At the HSE06 level, a missing carbon atom in 3C-silicon carbide [F-43m, no. 216] (3C polytype, charge +1, spin 1/2, about Cs symmetry, nucleus: Si with 4 C at 1.88 to 1.89 Å, 5.44 Å from the atom with the most spin, mean of 4 alike) (remark: the isotropic part lacks core polarization) shows a smallest-magnitude principal value of the ²⁹Si hyperfine tensor of -8.35 MHz, a median-magnitude eigenvalue of A(²⁹Si) of -8.63 MHz and a largest-magnitude principal component of A(²⁹Si) of -12.2 MHz.